| Formula | Symmetry | Case | Theory | DOS within ~0.4 eV of EF [states/eV per atom] |
|---|---|---|---|---|
| B₂CuRh₅Sc₂ | P4/mbm, tetragonal | C at the B position, site fraction 1/8 | DFT (PBEsol) | 0.481 |